First-principles data

Q: What does DFT-LDA give for WPdBa2O6 in Fm-3m?
A: The DOS near EF (about ±0.2 eV) is 0.313 states/eV per atom.

Experimentally, ErPt2Si2 (CuBe2Ge2 type, P4/nmm) has an ordered moment of 8.25 μB (for Er, Mössbauer spectroscopy).
Task: estimate the GGA-PBEsol result for ErPt2Si2 in I4/mmm.
Answer: DOS near EF (about ±0.2 eV) 1.525 states/eV per atom, spin polarization near EF -57.39 % and largest on-site spin moment 2.531 μB

Q: What does GGA-PBE give for Cd5SSe2Te2 in R3m?
A: The DOS near EF (about ±0.2 eV) is 0.220 states/eV per atom.

Task: estimate the PW91 result for AlZnSc2 in P4/mmm.
Answer: DOS near EF (about ±0.2 eV) 0.636 states/eV per atom and average band velocity magnitude at EF 3.183 10⁵ m/s

Task: estimate the GGA-PBE result for RuTiPb2O6 in P4/mmm.
Answer: DOS near EF (about ±0.2 eV) 0.365 states/eV per atom and spin polarization near EF 20.80 %

Task: estimate the GGA-PBE result for MoHfTaC3 in P3m1.
Answer: DOS near EF (about ±0.2 eV) 0.411 states/eV per atom

Q: What does SCAN give for hexagonal close-packed Zn (at 2 GPa)?
A: The DOS near EF (about ±0.2 eV) is 0.165 states/eV per atom and the average band velocity magnitude at EF is 15.04 10⁵ m/s.

Q: What does GGA-PBE give for Nb2Ta2AsP3 in Pmm2 (-1.2% uniaxial strain along [100]) (remark: doubtful: the k-mesh, or the interpolation on it, may be too coarse)?
A: The DOS near EF (about ±0.2 eV) is 0.123 states/eV per atom.